With DFT-r2SCAN, we obtain for CaZnSn₂ [R3̄m] a density of 5.22 g/cm³, an energy above competing phases of 30 meV/atom, a cohesive energy of 2.93 eV/atom and a states at Fermi level of 0.17 per eV per atom.
Calculations on YMnTe₃ [Cmcm] with HSE06+D3 yield a calculated band gap of 0.00 eV.
With DFT-r2SCAN, we obtain for V₅Mn₂Zn₃ [P4/mmm] a formation energy of -0.09 eV per atom.
With DFT-r2SCAN, we obtain for SrCuC [P1̄] (remark: the magnetic order is undecided) a magnetic moment of 0.02 μB per atom.